Calculated properties

[PBEsol] Y4HfGe3O14 (R-3m, no. 166): computed lowest direct band-gap energy E_dir = 3.649 eV
[RPA@r²SCAN] LaCuN3 (R-3m, no. 166): formation energy per atom = 0.5 eV/atom
[r²SCAN+rVV10] MnVO4 (Pmc21, no. 26): DOS near EF (about ±0.4 eV) = 0.239 states/eV per atom, electron spin polarization in an energy window around EF = 96.85 %, maximum local spin moment = 2.748 Bohr magnetons
[OFR2] NbV5 (P-3m1): DOS near EF (about ±0.2 eV) = 1.603 states/eV per atom
[BEEF-vdW] Ca2MgTl4Al2 (P-1, no. 2), P-1 order with 33% unlike pairs (remark: doubtful: it includes the strain energy of another functional's geometry): energy relative to the C2/m ordering = 21.66 meV per atom
[MACE-MPA-0 (machine-learned potential)] Hg4SnSe5 (R-3m, no. 166) (remark: without LO-TO splitting): highest Γ-point phonon frequency = 142 cm^-1
[r²SCAN] Ni3AuSn2Sb (Cm): cell parameter a = 12.01 Å, lattice constant b = 4.042 Å, cell length c = 5.261 Å, mass density = 10.02 g/cc, mean nearest-neighbour distance = 2.566 Å, β (conventional cell) = 108.2 degrees
[AK13] MgCd3Zn2Se6 (Cm, no. 8), -0.5% biaxial strain in the (001) plane: me* = 0.23 m₀
[HSE06] HfSeTe (I212121, no. 24): volume = 38 Å3/atom
[HSE06] epsilon-TaN (P-62m, no. 189), +1% uniaxial strain along [1-100]: computed band gap = 0.0 eV [observed: unstrained TaN (ε, hexagonal, P-62m): band gap = 0 eV (a metal, no gap)]
[GLLB-SC] Ca2TiO4 (I4/mmm) (remark: doubtful): me* = 0.74 m₀
[SCAN+rVV10] Li2YAsO4 (P2/m, no. 10) (remark: doubtful: it includes the strain energy of another functional's geometry): formation energy per atom = -2.3 eV/atom
[PBEsol] CsRbNiC2 (P-6m2): volume = 25 Å3/atom
[r²SCAN] Ru3Te2 (R32): DOS near EF (about ±0.2 eV) = 1.208 states/eV per atom
[r²SCAN+rVV10] ordered WSe0.25Te1.75 (Pm, no. 6) (remark: doubtful): hole effective mass (harmonic mean over directions) = 1.251 m₀
[PBEsol] Cd3Y4Fe2 (P2/m, no. 10): magnetic moment = 0.3 Bohr magnetons per atom